First-principles data

| compound | case | theory | remark | E(pre-reaction complex) − E(surface) − E(gas-phase reactant) [eV] | reaction energy with reactants and products at infinite separation [eV] | reaction energy from separated reactants to separated products at the most favorable site found [eV] | energy change on going from infinitely separated reactants to surface-bound products, before any desorb [eV] | desorption energy of the gaseous byproduct [eV] |
|---|---|---|---|---|---|---|---|---|
| (101)-oriented alpha-cristobalite SiO2 with a silanol number of 4.9 OH/nm2 (all single silanols) | reaction O-AlMe(OiPr)* + H2O2 → O-Al(OMe)(OiPr)* + H2O (oxidant's insertion; following O-H* + AlMe2(OiPr) → O-AlMe(OiPr)* + CH4; the grafted Al is bonded to one O and one OH of the surface), 1.63 nm² supercell | rev-vdW-DF2//r2SCAN+rVV10 | not checked against measurements | -0.81 | -3.59 | -3.67 | -4.05 | 0.46 |